DFT results

With DFT-PBEsol, we obtain for diffusion of the pair of substitutional P and a vacancy on Si sites along the (131) twin boundary in C54 TiSi2 (in the a<b<c setting) (remark: not checked against measurements) an activation energy for migration along [10-1] of 1.73 eV, a migration activation energy in-plane, at right angles to [10-1] of 1.73 eV, an excess migration barrier over bulk for the easiest direction of 1.06 eV and a migration barrier in the easiest direction minus the bulk's, plus the segregation energy of -0.24 eV.

Calculations on Y migration by the vacancy mechanism in TaN (space group P-62m) (on Ta's site, paired with a vacancy of Ta) with RPBE on r2SCAN geometries (remark: not checked against measurements; activation energies built on it missed their lab check) yield an in-plane migration barrier, (001) plane of 3.42 eV, an upper-bound activation energy for migration in three dimensions of 3.72 eV and an energy of the highest solute–vacancy exchange transition state above the lowest-energy solute–vacancy pair of 1.77 eV.

With RPBE on r2SCAN geometries, we obtain for Bi migration by the vacancy mechanism in RhAl (space group Pm-3m) (on Al's site, paired with a vacancy of Al) (remark: not checked against measurements; an upper bound; activation energies built on it missed their lab check) a 3D migration barrier of 2.02 eV and an energy of the highest solute–vacancy exchange transition state above the lowest-energy solute–vacancy pair of 1.48 eV.

Calculations on Nb migration by the vacancy mechanism in Ta2C (space group P-3m1) (on Ta's site, paired with a vacancy of Ta) with DFT-r2SCAN (remark: not checked against measurements; activation energies built on it missed their lab check) yield an in-plane migration barrier, (001) plane of 3.18 eV, an upper-bound activation energy for migration in three dimensions of 6.05 eV and an energy of the highest solute–vacancy exchange transition state above the lowest-energy solute–vacancy pair of 2.64 eV.

Calculations on diffusion of the Ru self-interstitial along the coincidence interface of RuAl(110) with N-terminated TiN(111) (surface cell ratio 13:21, misorientation 11.3°, ε1 = 1.7% and ε2 = -1.2% in TiN) with RPBE (remark: the same calculation in r2SCAN missed its lab check; an idealized interface; metastable, as the host can rebuild around the defect) yield an activation energy for migration along [001] of 1.37 eV, an activation energy for migration along [1-10] of 1.37 eV, an excess migration barrier over bulk for the easiest direction of 1.30 eV and a migration barrier in the easiest direction minus the bulk's, plus the segregation energy of -0.14 eV.

Calculations on Zn migration by the vacancy mechanism in MoC (space group P-6m2) (on Mo's site, paired with a vacancy of Mo) with DFT-r2SCAN (remark: not checked against measurements; activation energies built on it missed their lab check) yield an in-plane migration barrier, (001) plane of 2.61 eV, an upper-bound activation energy for migration in three dimensions of 3.53 eV and an energy of the highest solute–vacancy exchange transition state above the lowest-energy solute–vacancy pair of 1.16 eV.

With DFT-r2SCAN, we obtain for tin diffusion via vacancies in TaB2 (space group No. 191) (replacing tantalum, with a tantalum-site vacancy as its partner) (remark: not checked against measurements; the ideal crystal is unstable in this method; activation energies built on it missed their lab check) an in-plane migration barrier, (001) plane of 4.99 eV, an upper-bound activation energy for migration in three dimensions of 7.90 eV and an energy of the highest solute–vacancy exchange transition state above the lowest-energy solute–vacancy pair of 0.93 eV.

Calculations on Be migration by the interstitial mechanism in NiSi (space group Pnma) (axes b < a < c) with PBEsol on r2SCAN geometries (remark: not checked against measurements) yield an E_m along [010] of 1.63 eV, an in-plane migration barrier, (100) plane of 1.93 eV, a 3D migration barrier of 1.93 eV and a solution energy at the highest saddle point, relative to bulk Be of 2.62 eV.

With PBEsol on r2SCAN geometries, we obtain for migration of the gold interstitial in MoP (space group No. 187) (remark: not checked against measurements) an in-plane migration barrier, (001) plane of 1.21 eV, a 3D migration barrier of 2.15 eV, a solution energy at the highest saddle point, relative to bulk Au of 8.31 eV, a relative energy of the true interstitial configuration, referenced to the most stable configuration with the atom on a host site of 0.42 eV and a migration barrier for purely interstitial diffusion, without occupying a host lattice site of 1.72 eV.

With DFT-r2SCAN, we obtain for diffusion of the pair of substitutional Ti and a vacancy on Si sites along the coincidence interface of tetragonal MoSi2(110) with Ti-terminated TiN(111) (surface cell ratio 4:9, misorientation 0.1°, ε1 = 0.9% and ε2 = 0.6% in TiN) (remark: this method missed its lab check; an idealized interface) an activation energy for migration along [-111] of 2.21 eV, a migration activation energy in-plane, at right angles to [-111] of 2.21 eV, an excess migration barrier over bulk for the easiest direction of 1.10 eV and a migration barrier in the easiest direction minus the bulk's, plus the segregation energy of 0.25 eV.

Calculations on diffusion of B interstitials along the Σ5 (210) symmetric tilt boundary with [001] tilt axis in CsCl-type NiAl with RPBE (remark: not checked against measurements) yield an activation energy for migration along [001] of 1.37 eV, an activation energy for migration along [1-20] of 2.01 eV, an excess migration barrier over bulk for the easiest direction of 1.19 eV and a migration barrier in the easiest direction minus the bulk's, plus the segregation energy of -1.62 eV.

With DFT-r2SCAN, we obtain for iridium diffusion via vacancies in AlV2C (space group No. 194) (replacing aluminum, with an aluminum-site vacancy as its partner) (remark: not checked against measurements; activation energies built on it missed their lab check) an in-plane migration barrier, (001) plane of 1.21 eV and an energy of the highest solute–vacancy exchange transition state above the lowest-energy solute–vacancy pair of 1.21 eV.

Calculations on sodium diffusion via vacancies in AlIr (space group No. 221) (replacing iridium, with an iridium-site vacancy as its partner) with PBEsol on r2SCAN geometries (remark: not checked against measurements; an upper bound; activation energies built on it missed their lab check) yield a 3D migration barrier of 4.88 eV and an energy of the highest solute–vacancy exchange transition state above the lowest-energy solute–vacancy pair of 1.86 eV.

Calculations on scandium diffusion via vacancies in RuSi (space group No. 221) (replacing silicon, with a silicon-site vacancy as its partner) with RPBE on r2SCAN geometries (remark: not checked against measurements; activation energies built on it missed their lab check) yield a 3D migration barrier of 3.09 eV and an energy of the highest solute–vacancy exchange transition state above the lowest-energy solute–vacancy pair of 3.09 eV.

With DFT-r2SCAN, we obtain for bismuth diffusion via vacancies in WC (space group No. 187) (replacing carbon, with a carbon-site vacancy as its partner) (remark: not checked against measurements; activation energies built on it missed their lab check) an in-plane migration barrier, (001) plane of 4.34 eV, an upper-bound activation energy for migration in three dimensions of 5.50 eV and an energy of the highest solute–vacancy exchange transition state above the lowest-energy solute–vacancy pair of 4.34 eV.

With PBEsol on r2SCAN geometries, we obtain for migration of the antimony interstitial in ZrC (space group No. 225) (remark: not checked against measurements) a 3D migration barrier of 4.47 eV, a solution energy at the highest saddle point, relative to bulk Sb of 12.70 eV, a relative energy of the true interstitial configuration, referenced to the most stable configuration with the atom on a host site of 3.01 eV and a migration barrier for purely interstitial diffusion, without occupying a host lattice site of 1.45 eV.